DFT results

VNa2Br2Cl2 [Cmmm]
functional: r2SCAN + SOC
V orbital moment for magnetization along [0.03 1 0]: -0.006 Bohr magnetons

In2MnCuTe4 [I-42m]
functional: r2SCAN + SOC
orbital magnetic moment of manganese with spins along c: 0.043 Bohr magnetons
orbital moment μ_L of Mn for spins parallel to the a axis: 0.027 Bohr magnetons

CrTiAs [P-62m]
functional: r2SCAN + SOC
orbital magnetic moment of chromium with spins along c: -0.009 Bohr magnetons
orbital moment μ_L of Cr for spins parallel to the a axis: -0.003 Bohr magnetons

L12 MnPd3 [Pm-3m]
functional: r2SCAN + SOC
orbital magnetic moment of manganese with spins along c: 0.014 Bohr magnetons
orbital magnetic moment of palladium with spins along c: 0.013 Bohr magnetons
orbital moment μ_L of Mn for spins parallel to the a axis: 0.014 Bohr magnetons
orbital moment μ_L of Pd for spins parallel to the a axis: 0.013 Bohr magnetons

AlCoFe2C [P4/mmm]
functional: r2SCAN + SOC
Fe orbital moment for magnetization along [1 1 −0.35]: 0.050 Bohr magnetons
Co orbital moment for magnetization along [1 1 −0.35]: 0.057 Bohr magnetons
Fe orbital moment for magnetization along [0.17 0.17 1]: 0.033 Bohr magnetons
Co orbital moment for magnetization along [0.17 0.17 1]: 0.067 Bohr magnetons

Fe3VNb2 [P6_3/mmc]
functional: r2SCAN + SOC
orbital magnetic moment of iron with spins along c: 0.039 Bohr magnetons
orbital moment μ_L of Fe for spins parallel to the a axis: 0.041 Bohr magnetons

Zn2RuMn [P4/mmm]
functional: r2SCAN + SOC
orbital magnetic moment of manganese with spins along c: 0.022 Bohr magnetons
orbital magnetic moment of ruthenium with spins along c: 0.024 Bohr magnetons
orbital moment μ_L of Mn for spins parallel to the a axis: 0.015 Bohr magnetons
orbital moment μ_L of Ru for spins parallel to the a axis: 0.030 Bohr magnetons

MnCr2V8 [C2/m]
functional: r2SCAN + SOC
m_orb(Mn) for M ∥ b: 0.007 Bohr magnetons
Mn orbital moment for magnetization along [403]: 0.009 Bohr magnetons

Pt3Pd4Fe2 [C2/m]
functional: r2SCAN + SOC
m_orb(Fe) for M ∥ b: 0.066 Bohr magnetons
Fe orbital moment for magnetization along [−0.20 0 1]: 0.076 Bohr magnetons

MoMgCsCl6 [P312]
functional: r2SCAN + SOC
orbital magnetic moment of chlorine with spins along c: 0.002 Bohr magnetons
Cl orbital moment for magnetization along [1 −1 0]: 0.002 Bohr magnetons

Y6FeTe2 [P-62m]
functional: r2SCAN + SOC
orbital magnetic moment of iron with spins along c: 0.049 Bohr magnetons

Fe2CoSnC [Cmmm]
functional: r2SCAN + SOC
orbital magnetic moment of iron with spins along c: 0.033 Bohr magnetons

IrRhNiV [Pmmm]
functional: r2SCAN + SOC
orbital magnetic moment of vanadium with spins along c: -0.016 Bohr magnetons
orbital magnetic moment of nickel with spins along c: 0.029 Bohr magnetons
orbital magnetic moment of rhodium with spins along c: 0.029 Bohr magnetons
orbital magnetic moment of iridium with spins along c: 0.045 Bohr magnetons
orbital moment μ_L of Ni for spins parallel to the a axis: 0.028 Bohr magnetons

MnCu3 [Pmmn]
functional: r2SCAN + SOC
m_orb(Mn) for M ∥ b: 0.011 Bohr magnetons
orbital moment μ_L of Mn for spins parallel to the a axis: 0.012 Bohr magnetons

GaRhFeV [F-43m]
functional: r2SCAN + SOC
m_orb(Fe) for M ∥ b: 0.036 Bohr magnetons
m_orb(Rh) for M ∥ b: 0.013 Bohr magnetons
orbital moment μ_L of Fe for spins parallel to the a axis: 0.036 Bohr magnetons
orbital moment μ_L of Rh for spins parallel to the a axis: 0.006 Bohr magnetons

Fe2CrB4 [Immm]
functional: r2SCAN + SOC
orbital moment μ_L of Cr for spins parallel to the a axis: -0.005 Bohr magnetons
orbital moment μ_L of Fe for spins parallel to the a axis: 0.032 Bohr magnetons
m_orb(Fe) for M ∥ b: 0.018 Bohr magnetons

Mn2CoB2 [Cmmm]
functional: r2SCAN + SOC
orbital moment μ_L of Mn for spins parallel to the a axis: 0.011 Bohr magnetons
orbital moment μ_L of B for spins parallel to the a axis: -0.002 Bohr magnetons
orbital magnetic moment of manganese with spins along c: 0.016 Bohr magnetons
orbital magnetic moment of boron with spins along c: -0.002 Bohr magnetons

MnMo8 [I4/mmm]
functional: r2SCAN + SOC
orbital magnetic moment of manganese with spins along c: 0.029 Bohr magnetons
orbital moment μ_L of Mn for spins parallel to the a axis: 0.026 Bohr magnetons

Ru5Mn [P-62m]
functional: r2SCAN + SOC
orbital magnetic moment of manganese with spins along c: 0.032 Bohr magnetons

Al2PdIr2CrTi2 [P-4m2]
functional: r2SCAN + SOC
orbital magnetic moment of titanium with spins along c: -0.014 Bohr magnetons
orbital magnetic moment of chromium with spins along c: 0.027 Bohr magnetons
orbital magnetic moment of palladium with spins along c: 0.009 Bohr magnetons
Ti orbital moment for magnetization along [110]: -0.013 Bohr magnetons
Cr orbital moment for magnetization along [110]: 0.047 Bohr magnetons
Pd orbital moment for magnetization along [110]: 0.011 Bohr magnetons

ZnFe [Pmma]
functional: r2SCAN + SOC
m_orb(Fe) for M ∥ b: 0.059 Bohr magnetons
orbital magnetic moment of iron with spins along c: 0.051 Bohr magnetons

Pt2Pd6Fe [P4_2/mnm]
functional: r2SCAN + SOC
orbital magnetic moment of iron with spins along c: 0.073 Bohr magnetons
orbital magnetic moment of platinum with spins along c: 0.153 Bohr magnetons
orbital moment μ_L of Fe for spins parallel to the a axis: 0.080 Bohr magnetons
orbital moment μ_L of Pt for spins parallel to the a axis: 0.135 Bohr magnetons

Pt3Fe2V3 [Immm]
functional: r2SCAN + SOC
orbital magnetic moment of iron with spins along c: 0.059 Bohr magnetons
m_orb(Fe) for M ∥ b: 0.048 Bohr magnetons

PtCr2VN [P4/mmm]
functional: r2SCAN + SOC
orbital magnetic moment of chromium with spins along c: -0.001 Bohr magnetons
orbital moment μ_L of Cr for spins parallel to the a axis: 0.011 Bohr magnetons